gas-phase reaction NH2CH2CH2NH2 → CH2CH2NH2 + NH2 | CCSD(T)//PBE0-D3(BJ) (remark: not checked against measurements) | reaction enthalpy ΔrH at T = 298 K 358.4 kJ/mol
amorphous 4:2:3 indium-gallium-zinc oxide, O atom (bonded to 1 Ga and 2 Zn; to 1 In, 1 Ga and 1 Zn without the defect; 1.48 Å from the defect) at interstitial H (charge -1; as a hydroxyl; nearest metals Zn at 2.4 Å, Zn at 2.6 Å, Ga at 2.7 Å, In at 2.8 Å and In at 2.8 Å) | HSE06 on r2SCAN geometries (remark: such values missed their lab check; a learned potential made the glass; metals trap two of the electrons, and in HSE06 such forms are almost never as stable as charge +1) | oxygen-17 quadrupolar coupling C_Q 4.03 MHz
free pair of neutral cobalt and krypton atoms, lowest-energy electronic solution found, vs. two non-interacting atoms | scalar-relativistic Hartree-Fock (remark: not checked against measurements) | pair interaction energy at an interatomic distance of 0.6 Å 884.0 eV | pair interaction energy at an interatomic distance of 0.7 Å 519.6 eV | pair interaction energy at an interatomic distance of 0.8 Å 305.6 eV | pair interaction energy at an interatomic distance of 0.9 Å 182.6 eV | pair interaction energy at an interatomic distance of 1 Å 114.8 eV | pair interaction energy at an interatomic distance of 1.1 Å 74.79 eV
PtAl (#198), self-supporting film (orientation (100), thickness 0.49 nm), thickness: 4 atomic layers, termination on both faces: Al/Pt cut 0.92 Å above the next Al/Pt layer, temperature: 300 K, current direction: more conductive in-plane <100> | RPBE on rescaled r2SCAN geometries (remark: not checked against measurements) | ballistic-limit G/W 4.42 G₀/nm | area-normalized ballistic conductance 0.694 ×10¹⁵ S/m² | area-normalized ballistic conductance relative to bulk 2.99 | bulk-normalized conductivity (CRTA, same τ as bulk) 3.64
amorphous 1:1:2 indium-gallium-zinc oxide, O atom (neighbours Ga at 1.89 Å (which has 4 O), Zn at 1.98 Å (4 O), In at 2.03 Å (4 O)), defect-free, melt-quenched sample 4, broadened by 1 eV, energy scale aligned to the experimental peak of ZnO | r2SCAN with a full core hole (remark: such values missed their lab check; a learned potential made the glass) | O K-edge absorption onset at a cross section of 0.25 Mb 531.29 eV | O K-edge absorption centroid position in the 528–548 eV window 538.49 eV | location of the 1st of 2 maxima in the O K-edge absorption cross-section 535.4 eV | O K-edge absorption peak energy (2nd of 2 peaks) 546.7 eV
Ta4N3 (I4/mmm), Ru on N's site, an ordered alloy, the lowest of the inequivalent sites | PBEsol on r2SCAN geometries (remark: not checked against measurements) | Ru impurity formation energy, referenced to bulk Ru and N2 8.12 eV
the reaction Ti(N(CH3)2)2Cl2* + SiCl3* → Ti(N(CH3)2)2Cl* + SiCl4* on Si-terminated C54-TiSi2(111) | r2SCAN+rVV10//rev-vdW-DF2 (remark: this method puts whole depositions too far uphill) | ΔEr (each adsorbed species calculated separately) 1.15 eV
clean Si(001)-2×1, reaction SnH4(g) → SnH3* + H* (dissociative adsorption) at the two atoms of one dimer (bare Si and bare Si), 2.36 nm² cell | rev-vdW-DF2//r2SCAN+rVV10 (remark: not checked against measurements) | reactant adsorption energy (negative if bound) -0.60 eV | reaction energy ΔE, separated reactants → product -2.36 eV
amorphous HfO2 with 6.7 OH per nm², reaction HfCp2Cl2 → HfC10H10Cl* + Cl* (HfCp2Cl2 = dichlorobis(cyclopentadienyl)hafnium), 1.19 nm² cell, gas at 10 Pa | transition-state theory on HSE06-D3(BJ)//r2SCAN+rVV10 (remark: r2SCAN+rVV10 missed its lab check on sticking probabilities; one patch of a glass that a learned potential made; the saddle covers only part of the step; with estimated vibrations) | log10 of the rate constant from the adsorbed state in s⁻¹ at 250 °C -1.3
gaseous C2HCl3, name: trichloroethylene | PBE0-D3(BJ)//ωB97X-D3(BJ) | ionization energy without geometry relaxation 9.39 eV | adiabatic ionization energy 9.10 eV
reaction Mo(PhEt)* + O* → Mo(cyclo[C(CHCH3)CHCHCHCHCH])* + OH* on Mo(111), PhEt: ethylbenzene | r2SCAN+rVV10//rev-vdW-DF2 (remark: the same calculation in rev-vdW-DF2 missed its lab check) | E_act vs. separately adsorbed reactants 1.03 eV
CrB-type YGe, r2SCAN cell and atomic positions, with b > a > c | LAK + Boltzmann transport with a constant relaxation time (remark: the same calculation in r2SCAN missed its lab check on Hall coefficients for a constant mean free path; a component's sign depends on the scattering that is assumed; so anisotropic that a polycrystal's value can lie far from the mean) | ordinary Hall coefficient R0 at 295 K in a weak field parallel to a (negative for electron-like carriers) 0.101 ×10⁻¹⁰ m³/C | ordinary RH at 295 K (H ∥ b, low-field limit, negative if electron-like) 6.36 ×10⁻¹⁰ m³/C | low-field ordinary Hall coefficient RH at 295 K for B ∥ c 8.96 ×10⁻¹⁰ m³/C | ordinary ⟨RH⟩ (295 K, B → 0, orientation average) 5.14 ×10⁻¹⁰ m³/C